zinc-blende Si<sub>0.5</sub>Ge<sub>0.5</sub> [F-43m, cubic], Ni<sub>Si</sub>, an ordered alloy, charge +1, spin 1/2, about C3v symmetry, nucleus: Ni with 4 Ge at 2.31 to 2.35 Å, part of the defect and with the most spin
functional: r²SCAN on HSE06 geometries
remark: transition-metal guests' couplings missed their lab check; sensitive to the k-mesh; rough, as it's sensitive to the k-mesh; the orbital term is left out, and may be large
b(⁶¹Ni) (A∥ = a<sub>iso</sub> + 2b): -25.8 MHz

disilicon dinitride oxide [Cmc2<sub>1</sub>, orthorhombic], Ni<sub>Si</sub>, charge 0, spin 2, about C1 symmetry, nucleus: Ni with 1 O at 1.77 Å and 3 N at 1.84 to 1.90 Å, part of the defect and with the most spin
functional: PBEsol on HSE06 geometries
remark: transition-metal guests' couplings missed their lab check; the orbital term is left out, and may be large
b(⁶¹Ni) (A∥ = a<sub>iso</sub> + 2b): 8.29 MHz